Computed values

| compound | space group | system | functional | remark | result | measured |
|---|---|---|---|---|---|---|
| Bi2O3 | R3 | - | r2SCAN | - | energy of formation -1.27 eV/atom | Bi2O3 (P21/c): formation enthalpy = -577 kJ/mol (298 K) |
| cubic BeRb2SiO4 | F-43m | - | GW (G0W0 from r²SCAN) | - | theoretical band gap 7.91 eV | - |
| NiTi4Te8 | P3m1 | - | r2SCAN | - | shear modulus 26 GPa; Young's modulus 64 GPa | - |
| tetragonal W4Pb3CaO16 | P-4 | - | r2SCAN | - | energy of formation -2.28 eV/atom | - |
| triclinic LuTe3(001) surface | P-1 | - | r²SCAN+D4 | - | surface energy 0.09 J/m2 | - |
| tetragonal TcZr3Ba24O31F | P4mm | - | r2SCAN | - | density 5.54 g/cm³; cohesive energy 5.57 eV/atom | - |
| tetragonal IrBaGe3 | I4mm | - | r2SCAN | - | shear modulus 48 GPa; Young's modulus 122 GPa | - |
| NbSe2Br2 | C2/m | (001) surface, against: TiO2 | r²SCAN+rVV10 | - | semilocal ionisation energy 5.39 eV; semilocal electron affinity 4.26 eV | - |
| BaLaAlTiO6 | Pmmm | (101) surface | r2SCAN | may be polar | surface energy 2.49 J/m2 | - |
| cubic ordered MgSe0.75S0.25 | Pm-3m | - | HSE06 | - | theoretical band gap 2.82 eV | - |
| orthorhombic Tb2BaO4 | Pnma | - | r2SCAN | - | shear modulus 62 GPa; Young's modulus 161 GPa | - |
| monoclinic TiZr2Cr2O12 | C2/c | - | HSE06 | - | theoretical least direct gap 3.26 eV | - |
| orthorhombic Mo3Ga2O12 | Pbcn | - | r²SCAN+U | - | energy of formation -1.98 eV/atom | - |
| orthorhombic RhBiBa2O5 | Cmcm | - | HSEsol | - | energy of formation -1.85 eV/atom | - |
| tetragonal AlRbTe2 | I4/mcm | - | the study of doping limits (r²SCAN+rVV10, against HSE06's band edges) | - | p-type doping limit above the valence-band top -0.41 eV; n-type doping limit below the conduction-band bottom 0.50 eV | - |
| rhombohedral ordered In0.8Ga0.2As | R3m | - | HSEsol | - | theoretical band gap 0.35 eV | In0.8Ga0.2As (alloy, F-43m): band gap = 0.51 eV (film, 300 K, direct, epitaxial single crystal on (100) GaAs, n = 1e17 to 1e18 cm-3, electroreflectance) |